Calculated properties

According to r2SCAN, CaCu5 (R32, No. 155) has an unscreened intraband plasma energy of 4.60 eV, a smallest principal Drude plasma energy ħω_p of 3.95 eV, a ħω of the lowest plasmon of 9.87 eV, a plasmonic quality factor −ε1/ε2 at 633 nm of 0.61, a solar absorptivity of the opaque material of 35 % and a daylight transmittance of a 10 nm film of 38 %.
At the r2SCAN level, BaLaSn3 (Cmcm, No. 63) shows an unscreened intraband plasma energy of 2.30 eV, a smallest principal Drude plasma energy ħω_p of 1.52 eV, a ħω of the lowest plasmon of 11.44 eV, a solar absorptivity of the opaque material of 52 %, a daylight transmittance of a 10 nm film of 30 % and a hyperbolic bandwidth of 0.00 eV.
At the r2SCAN level, Ba2Zn7In (P-4m2) shows an unscreened intraband plasma energy of 4.57 eV, a smallest principal Drude plasma energy ħω_p of 3.84 eV, a ħω of the lowest plasmon of 10.11 eV, a plasmonic quality factor −ε1/ε2 at 633 nm of 0.56, a solar absorptivity of the opaque material of 34 % and a daylight transmittance of a 10 nm film of 29 %.
At the r2SCAN level, Sr3Pt3Zn8 (Immm, No. 71) shows an unscreened intraband plasma energy of 4.44 eV, a smallest principal Drude plasma energy ħω_p of 3.56 eV, a ħω of the lowest plasmon of 10.81 eV, a plasmonic quality factor −ε1/ε2 at 633 nm of 0.51, a solar absorptivity of the opaque material of 36 % and a daylight transmittance of a 10 nm film of 34 %.
According to r2SCAN, Zr5Sn3Se (P63/mcm, No. 193) has an unscreened intraband plasma energy of 2.33 eV, a smallest principal Drude plasma energy ħω_p of 1.98 eV, a ħω of the lowest plasmon of 16.86 eV, a solar absorptivity of the opaque material of 49 %, a daylight transmittance of a 10 nm film of 28 % and a hyperbolic bandwidth of 0.00 eV.
According to r2SCAN, SrCa2Zn (P4mm) has an unscreened intraband plasma energy of 3.83 eV, a smallest principal Drude plasma energy ħω_p of 3.73 eV, a ħω of the lowest plasmon of 9.22 eV, a plasmonic quality factor −ε1/ε2 at 633 nm of 1.9, a solar absorptivity of the opaque material of 29 % and a daylight transmittance of a 10 nm film of 63 %.
At the r2SCAN level, CrPt6Ga (P4/mmm) shows an unscreened intraband plasma energy of 4.74 eV, a smallest principal Drude plasma energy ħω_p of 4.51 eV, a ħω of the lowest plasmon of 21.90 eV, a plasmonic quality factor −ε1/ε2 at 633 nm of 0.08, a solar absorptivity of the opaque material of 36 % and a daylight transmittance of a 10 nm film of 16 %.
At the r2SCAN level, BaAu6Zn12 (R-3m) shows an unscreened intraband plasma energy of 4.67 eV, a smallest principal Drude plasma energy ħω_p of 4.57 eV, a ħω of the lowest plasmon of 10.29 eV, a plasmonic quality factor −ε1/ε2 at 633 nm of 0.54, a solar absorptivity of the opaque material of 29 % and a daylight transmittance of a 10 nm film of 19 %.
At the r2SCAN level, YCuZnSi2 (I-4m2, No. 119) shows an unscreened intraband plasma energy of 3.85 eV, a ħω of the lowest plasmon of 15.90 eV, a solar absorptivity of the opaque material of 44 %, a daylight transmittance of a 10 nm film of 25 %, a hyperbolic bandwidth of 0.00 eV and an avg. Im ε_inter for λ from 800 to 2500 nm of 34.
According to r2SCAN, BaPdAuSn2 (P4/nmm, No. 129) has an unscreened intraband plasma energy of 4.82 eV, a smallest principal Drude plasma energy ħω_p of 3.40 eV, a ħω of the lowest plasmon of 10.84 eV, a plasmonic quality factor −ε1/ε2 at 633 nm of 0.68, a solar absorptivity of the opaque material of 36 % and a daylight transmittance of a 10 nm film of 38 %.
According to r2SCAN, Hf5Pd9P7 (Amm2, No. 38) has an unscreened intraband plasma energy of 1.52 eV, a smallest principal Drude plasma energy ħω_p of 1.03 eV, a ħω of the lowest plasmon of 19.53 eV, a solar absorptivity of the opaque material of 50 %, a daylight transmittance of a 10 nm film of 27 % and a hyperbolic bandwidth of 0.00 eV.
At the r2SCAN level, Mg5ZnGa6 (Immm, No. 71) shows an unscreened intraband plasma energy of 8.95 eV, a smallest principal Drude plasma energy ħω_p of 8.10 eV, a ħω of the lowest plasmon of 13.27 eV, a plasmonic quality factor −ε1/ε2 at 633 nm of 0.95, a solar absorptivity of the opaque material of 16 % and a daylight transmittance of a 10 nm film of 14 %.